Computed values

- Y2Cu3Zn in Cm: DFT (PBEsol) lowest zone-center optical phonon frequency (negative if imaginary) 90.35 cm^-1, λ 0.475, electron mean free path (EMFP) at 300 K 4.227 nm